Calculated properties

Q: What does TM give for AgAuNi₆In₂ (Cm)?
A: The density of states within about 0.4 eV of the Fermi level is 1.025 states/eV per atom.

Q: What does r2SCAN give for an Al-on-Si substitution in Fe₆CoSi (P4/mmm) (sublattice concentration 1/4)?
A: The density of states within about 0.4 eV of the Fermi level is 0.552 states/eV per atom, the spin polarisation near the Fermi level is -41.64 %, the net spin moment of the cell is 69.71 μB and the largest spin moment on one atom is 2.767 μB.

Task: estimate the r2SCAN result for TiNb2Co4Ag (C2/m).
Answer: density of states within about 0.4 eV of the Fermi level 0.541 states/eV per atom, spin polarisation near the Fermi level 41.12 % and largest spin moment on one atom 1.382 μB

Task: estimate the PBEsol result for Zn substituting for Fe in SrFe2P4 (I4/mmm) (1 in 8).
Answer: density of states within about 0.4 eV of the Fermi level 0.567 states/eV per atom, spin polarisation near the Fermi level -0.93 %, net spin moment of the cell 0.412 μB and largest spin moment on one atom 0.115 μB

Q: What does HSE06 give for Cu4TeSe5 (Pmmn)?
A: The density of states within about 0.4 eV of the Fermi level is 0.466 states/eV per atom.

Q: What does vdW-DF-C09 give for a Li-on-Nb substitution in niobium monosulfide (NbS) (P3̄m1) (sublattice concentration 1/18)?
A: The density of states within about 0.4 eV of the Fermi level is 0.569 states/eV per atom.

Q: What does PBEsol give for a neutral C interstitial in Pd3Al (I4/mcm) (32-atom cell)?
A: The density of states within about 0.4 eV of the Fermi level is 0.427 states/eV per atom.

Q: What does LDA give for IrIn₂O₆ (Pnnm)?
A: The density of states within about 0.4 eV of the Fermi level is 0.541 states/eV per atom.

Q: What does AM05 give for a Mn-on-Pt substitution in B20 PtAl (P2₁3) (doped with 12.5% manganese)?
A: The density of states within about 0.4 eV of the Fermi level is 0.327 states/eV per atom, the spin polarisation near the Fermi level is -55.02 %, the net spin moment of the cell is 3.446 μB and the largest spin moment on one atom is 3.114 μB.

Q: What does HSE06 give for Ti₄Ru₂NiAl₉ (P4mm)?
A: The density of states within about 0.4 eV of the Fermi level is 0.489 states/eV per atom.

Q: What does r²SCAN+D3(BJ) give for a Br-on-S substitution (site 3 of 8) in NbSn₃S₈ (P3m1) (sublattice concentration 1/24)?
A: The density of states within about 0.4 eV of the Fermi level is 0.278 states/eV per atom.

Task: estimate the PBEsol result for SrLa₂InN (P2/m).
Answer: density of states within about 0.4 eV of the Fermi level 0.627 states/eV per atom